Computed values

According to PBEsol, ordered Sr0.8Ca0.2Te (space group R-3m) has a volume per atom of 35.2 Å³ per atom.
According to LDA, CsVCl6 (space group F-43m) (remark: doubtful) has a hole conductivity effective mass (directional harmonic mean) of 1.290 m0.
At the r²SCAN level, TiFeNi2 (space group I4/mmm) (remark: doubtful) shows an elastic stiffness c12 of 166.6 GPa, an elastic stiffness c13 of 131.1 GPa, an elastic stiffness c33 of 314.1 GPa, an elastic stiffness c44 of 121.6 GPa, a maximum local spin moment of 2.603 μB and a Poisson's ratio (Hill) of 0.288.
According to HSE06, Hf5Ga4 (space group P63/mcm) (fixed Hf5Al4 cell) has a D(E) averaged from about 0.4 eV below to about 0.4 eV above EF of 0.691 states/eV per atom, an elastic stiffness c11 of 185.9 GPa, an elastic stiffness c12 of 103.1 GPa, an elastic stiffness c13 of 72.16 GPa, an elastic stiffness c33 of 171.6 GPa and an elastic stiffness c44 of -46.35 GPa.
At the PBEsol level, MgZnSSe (space group R3m) ((10-10) biaxial strain, ε = +1%) shows a lattice parameter along the a axis of 3.978 Å, a lattice parameter c of 19.74 Å, a crystal density of 3.661 g/cm3, an average nearest-neighbor distance of 2.390 Å, a minimum distance from S to its nearest neighbors of 2.333 Å and a longest S bond length in the first coordination shell of 2.444 Å.
According to GAM, Cr5Ir (space group P4/mmm) ((100) biaxial strain, ε = -1%) (remark: doubtful) has a calculated bandgap energy of 0.00 eV.
According to PBEsol, ZrMoSn2S8 (space group C2/m) (+2.4% strain along [100], no Poisson relaxation) has a D(E) averaged from about 0.4 eV below to about 0.4 eV above EF of 0.468 states/eV per atom, an energy difference ΔE with respect to the unstrained lattice of 2.802 meV atom⁻¹ and an applied uniaxial stress (σ > 0 for tension) of 1.881 GPa.
According to EV93, Sr2UZnO6 (space group Fm-3m) (remark: doubtful) has a hole conductivity effective mass (directional harmonic mean) of 1.344 m0.
According to PBEsol, FeSn (space group P6/mmm) (on the lattice of FeGe) has a net magnetization of 0.58 μB per atom.
At the PET-OMat-S (machine-learned potential) level, NpS2 (space group P4/nmm) shows a lowest optical phonon frequency at Γ (imaginary shown as negative) of 48.10 1/cm.
According to r²SCAN, NiCr2SnO6 (space group R3) ((11-20) biaxial strain, ε = -0.75%) has a lattice parameter along the a axis of 5.093 Å, a lattice parameter c of 13.65 Å, a crystal density of 6.088 g/cm3, an average nearest-neighbor distance of 1.980 Å, a minimum distance from Sn to its nearest neighbors of 2.020 Å and a longest Sn bond length in the first coordination shell of 2.138 Å.
At the MS-B86bl level, ZnTiH6 (space group R-3m) shows a D(E) averaged from about 0.2 eV below to about 0.2 eV above EF of 0.286 states/eV per atom.